DFT results

non-crystalline In–Ga–Zn oxide with [In]:[Ga]:[Zn] = 2:3:1, In atom (neighbours O at 2.08, 2.14, 2.16, 2.21, 2.41 and 2.43 Å; nearest metal Ga at 3.08 Å; 5.07 Å from the defect) at an O vacancy with one H 3.4 Å away (charge 0; as H on metal; the missing O was bonded to 2 In and 2 Ga; the metals nearest to the vacant site are In at 2.2 Å, In at 2.3 Å, Zn at 2.4 Å, In at 2.7 Å and Ga at 3.2 Å) | HSE06 on r2SCAN geometries (remark: not checked against measurements; a learned potential made the glass; this method's Ga and In couplings were 30 to 70% too small in two measured radicals; the isotropic part lacks core polarization; this form is never the stable one in HSE06) | ¹¹⁵In Fermi contact hyperfine coupling 90.0 MHz | smallest-magnitude principal value of the ¹¹⁵In hyperfine tensor 89.0 MHz | ¹¹⁵In A-tensor principal value (middle by absolute value) 89.0 MHz | principal ¹¹⁵In hyperfine coupling constant of greatest magnitude 91.0 MHz
amorphous form of InGaZnO<sub>4</sub>, In atom (neighbours O at 2.04, 2.06, 2.13, 2.19 and 2.20 Å; nearest metal Ga at 2.85 Å; 7.24 Å from the defect) at an O vacancy holding one H (charge 0; as H on metal; the missing O was bonded to 1 In, 1 Ga and 2 Zn; nearest metals Zn at 2.0 Å, Zn at 2.0 Å, Ga at 2.5 Å, In at 2.6 Å and Ga at 3.3 Å) | r²SCAN (remark: not checked against measurements; a learned potential made the glass; this method's Ga and In couplings were 30 to 70% too small in two measured radicals; the isotropic part lacks core polarization; this form is never the stable one in HSE06) | ¹¹⁵In Fermi contact hyperfine coupling 66.9 MHz | smallest-magnitude principal value of the ¹¹⁵In hyperfine tensor 65.5 MHz | ¹¹⁵In A-tensor principal value (middle by absolute value) 66.1 MHz | principal ¹¹⁵In hyperfine coupling constant of greatest magnitude 69.0 MHz
non-crystalline In–Ga–Zn oxide with [In]:[Ga]:[Zn] = 3:1:1, In atom (neighbours O at 2.08, 2.08, 2.10, 2.18 and 2.34 Å; nearest metal Zn at 3.13 Å; 4.15 Å from the defect) at an O vacancy holding one H (charge 0; as H on metal; the missing O was bonded to 2 In and 2 Zn; nearest metals Zn at 1.8 Å, In at 2.1 Å, Zn at 2.5 Å, In at 2.5 Å and Zn at 3.7 Å) | HSE06 on r2SCAN geometries (remark: not checked against measurements; a learned potential made the glass; it may ionize in a larger cell; this method's Ga and In couplings were 30 to 70% too small in two measured radicals; the isotropic part lacks core polarization; this form is never the stable one in HSE06) | ¹¹⁵In Fermi contact hyperfine coupling 125 MHz | smallest-magnitude principal value of the ¹¹⁵In hyperfine tensor 123 MHz | ¹¹⁵In A-tensor principal value (middle by absolute value) 123 MHz | principal ¹¹⁵In hyperfine coupling constant of greatest magnitude 129 MHz
non-crystalline In–Ga–Zn oxide with [In]:[Ga]:[Zn] = 3:2:1, In atom (neighbours O at 2.06, 2.06, 2.14, 2.25 and 2.26 Å; nearest metal Ga at 2.89 Å; 2.01 Å from the defect) at an O vacancy with one H 3.4 Å away (charge 0; as H on metal; the missing O was bonded to 2 In and 2 Ga; the metals nearest to the vacant site are Ga at 1.9 Å, In at 2.0 Å, Zn at 2.2 Å, Ga at 2.9 Å and Zn at 3.7 Å) | r²SCAN (remark: not checked against measurements; a learned potential made the glass; this method's Ga and In couplings were 30 to 70% too small in two measured radicals; the isotropic part lacks core polarization; this form is never the stable one in HSE06) | ¹¹⁵In Fermi contact hyperfine coupling 356 MHz | smallest-magnitude principal value of the ¹¹⁵In hyperfine tensor 332 MHz | ¹¹⁵In A-tensor principal value (middle by absolute value) 336 MHz | principal ¹¹⁵In hyperfine coupling constant of greatest magnitude 399 MHz
non-crystalline In–Ga–Zn oxide with [In]:[Ga]:[Zn] = 1:3:2, In atom (neighbours O at 2.04, 2.15, 2.18, 2.20, 2.24 and 2.36 Å; nearest metal Ga at 2.92 Å; 3.67 Å from the defect) at an O vacancy (charge +1; the missing O was bonded to 3 Ga; nearest metals Ga at 2.1 Å, Ga at 2.5 Å, Ga at 2.6 Å, Zn at 2.7 Å and Ga at 3.5 Å) | LAK on r2SCAN geometries (remark: not checked against measurements; a learned potential made the glass; the isotropic part lacks core polarization; this form is never the stable one in HSE06) | ¹¹⁵In Fermi contact hyperfine coupling 52.6 MHz | smallest-magnitude principal value of the ¹¹⁵In hyperfine tensor 50.1 MHz | ¹¹⁵In A-tensor principal value (middle by absolute value) 50.5 MHz | principal ¹¹⁵In hyperfine coupling constant of greatest magnitude 57.2 MHz
non-crystalline In–Ga–Zn oxide with [In]:[Ga]:[Zn] = 1:4:1, metal with the most spin at an O vacancy holding one H (charge 0; with one electron trapped on metals) | r²SCAN (remark: not checked against measurements; a learned potential made the glass; this method's Ga and In couplings were 30 to 70% too small in two measured radicals; the isotropic part lacks core polarization; such forms are almost never the stable ones; most sites may ionize in a larger cell; some sites aren't minima in HSE06) | ¹¹⁵In A<sub>iso</sub>, averaged over the 4 sites where that atom is In 6030 MHz | isotropic hyperfine coupling constant (hfcc) of indium-115, minimum for the 4 sites in which that atom is indium 5017 MHz | isotropic ¹¹⁵In HFCC (maximum over 4 sites with In as that atom) 7262 MHz | spread (1σ) of the ¹¹⁵In Fermi contact coupling constant over 4 sites where that is In 965 MHz
non-crystalline In–Ga–Zn oxide with [In]:[Ga]:[Zn] = 5:1:6, In atom (neighbours O at 2.14, 2.14, 2.17, 2.20, 2.25 and 2.25 Å; nearest metal Zn at 2.89 Å; 5.0 Å from the defect) at an O vacancy holding one H (charge 0; as H on metal; the missing O was bonded to 1 In, 1 Ga and 1 Zn; nearest metals Zn at 1.7 Å, Ga at 1.8 Å, In at 2.3 Å, Zn at 3.4 Å and Zn at 3.5 Å) | LAK on r2SCAN geometries (remark: not checked against measurements; a learned potential made the glass; it may ionize in a larger cell; the isotropic part lacks core polarization; this form is never the stable one in HSE06) | ¹¹⁵In Fermi contact hyperfine coupling 94.0 MHz | smallest-magnitude principal value of the ¹¹⁵In hyperfine tensor 88.0 MHz | ¹¹⁵In A-tensor principal value (middle by absolute value) 89.0 MHz | principal ¹¹⁵In hyperfine coupling constant of greatest magnitude 105 MHz